Calculated properties

compound & symmetry & case & functional & remark & formation energy [eV per atom] & observed \\
\hline
V₃Ga₂C & P4₁32, No. 213 & - & DFT (r2SCAN) & - & -0.49 & - \\
TmPd₂Si₂ & I4/mmm, No. 139 & - & BEEF-vdW & doubtful: it includes the strain energy of another functional's geometry & -0.77 & - \\
V₄Mo₅ & I4/mmm, No. 139 & - & DFT (r2SCAN) & - & -0.13 & - \\
Mg₂CdSc₆In₃ & C2/m, No. 12 & - & DFT-PBEsol & - & -0.35 & - \\
Pt₄GaSn & P4/mmm, No. 123 & - & r2SCAN+SOC & doubtful: it includes the strain energy of another functional's geometry & -0.41 & - \\
SrCa3FePtO8 & Amm2 & - & DFT-PBEsol & - & -2.15 & - \\
vysotskite (palladium sulfide) & - & - & DFT-PBEsol & - & -0.43 & formation enthalpy -75 kJ/mol \\
Na₉Ta₂VTe₁₂ & P3m1, No. 156 & - & DFT-PBEsol & - & -0.55 & - \\
Na₃CrSiCO₇ & P2₁/m, No. 11 & - & r2SCAN+rVV10 & - & -2.31 & - \\
Ti₃TaSn₂ & P-3m1, No. 164 & - & hybrid DFT (HSE06) & doubtful: it includes the strain energy of another functional's geometry & -0.33 & - \\
TaNbAsP & Cm, No. 8 & - & PET-OMAD-S (machine-learned potential) & - & -0.87 & - \\
SrAgGe₃ & I4mm, No. 107 & - & PBEsol+D3(BJ) & doubtful: it includes the strain energy of another functional's geometry & -0.38 & - \\
HfVS₂Se₂ & Cm, No. 8 & - & r2SCAN+D3(BJ) & - & -1.29 & - \\
Ag₄Cu₃Al & R3m, No. 160 & - & SevenNet-0 (machine-learned potential) & - & 0.05 & - \\
V₄MnMo₃ & Im-3m, No. 229 & - & PET-OMat-S (machine-learned potential) & - & -0.13 & - \\
Ti₅Re₃ & Pmm2, No. 25 & - & DFT (r2SCAN) & - & -0.26 & - \\
Co2Ni3Si10 & I4/mmm & - & hybrid DFT (HSE06) & doubtful: it includes the strain energy of another functional's geometry & -0.40 & - \\
Mg₂PdAl & P6₃/mmc, No. 194 & - & r2SCAN+SOC & doubtful: it includes the strain energy of another functional's geometry & -0.51 & - \\
IrCuZnGa & I-4m2, No. 119 & - & TM & doubtful: it includes the strain energy of another functional's geometry & -0.28 & - \\
Ca₂MnI₆ & R-3, No. 148 & sheet, 1-layer slab & r2SCAN+rVV10 & - & -1.71 & - \\
SnGeBi₄Se₈ & Cm, No. 8 & sheet, 1-layer slab & HSE06+D3(BJ) & doubtful: it includes the strain energy of another functional's geometry & -0.30 & - \\
Cd₂HgZn₂Se₅ & R3m, No. 160 & - & DFT-PBEsol & - & -0.51 & - \\
TiV₂ & P6₃/mmc, No. 194 & - & r2SCAN+D3(BJ) & - & 0.09 & - \\
Bi₂In₂Sb₂Te₉ & C2/m, No. 12 & - & HSE06+D3(BJ) & doubtful: it includes the strain energy of another functional's geometry & -0.22 & - \\